DFT results

- MgYSc2Zn4 in R-3m, (10-10) surface, 5.4 Å film: r²SCAN density of states within about 0.2 eV of the Fermi level 0.773 states/eV per atom
- NbW4MoC6 in #187, neutral W vacancy (V_W) (site 2 of 2), 48-atom cell, from the pure elements: PBEsol defect formation energy 6.3 eV
- V2Ru3Ge2 in R3m, (11-20) surface, 4.1 Å film: PBEsol surface energy 2.2 J/m2
- In3Al2N4As in #8: HSE06 calculated band gap 0.0 eV
- ordered Sn0.1875Ge0.4375Si0.375 in #8, neutral Ge antisite on the Si site (Ge_Si) (site 6 of 6), 48-atom cell: GAM calculated gap between filled and empty levels 0.000 eV
- InSnBr3 in #161, (11-20) facet, 11.9 Å film: r²SCAN (remark: doubtful: the cells may differ in a second way, such as a distortion that only some of them made, so their differences needn't come from the stated change) calculated band gap 2.5 eV
- RhPdIn2 in #123, In-site Cd (Cd_In), 1 in 16: PBEsol+DMFT largest lasting moment of a d shell in the paramagnet 0.093 μB, largest instantaneous moment of a d shell 1.140 μB
- Cd6S5Se in P2/m, Br substituting for Se, 1 in 4: PBEsol substitution energy -0.8 eV
- CdZn2STe2 in Imm2, Br substituting for S, 1 in 5: mBEEF (remark: doubtful: it includes the strain energy of another functional's geometry) substitution energy 1.1 eV
- MnPt2Sn4 in R-3m: LDA density of states within about 0.4 eV of the Fermi level 0.455 states/eV per atom, spin polarisation near the Fermi level -20.55 %, largest spin moment on one atom 3.390 μB
- EuCdSn in #186, Sn-site Mg (Mg_Sn), 1 in 12: BEEF-vdW (remark: doubtful) density of states within about 0.4 eV of the Fermi level 2.212 states/eV per atom
- YSc2Ni3 in #123, (110) facet, 9.0 Å film: PBEsol density of states within about 0.2 eV of the Fermi level 0.687 states/eV per atom
- NbWS3Te in Pm, neutral S vacancy (site 2 of 3), 36-atom cell: r2SCAN-L density of states within about 0.4 eV of the Fermi level 0.412 states/eV per atom
- Ti2NbRh3 in #123, (110) facet, 6.2 Å film: HSE06 work function 4.2 eV
- YSc3Zn8 in P3m1, neutral Y-on-Zn antisite (site 4 of 4), 36-atom cell, from the pure elements: LDA (remark: doubtful: it includes the strain energy of another functional's geometry) defect formation energy 0.8 eV
- CuCd2InSe4 in Cm, (010) surface, 10.5 Å film: r²SCAN surface energy 0.3 J/m2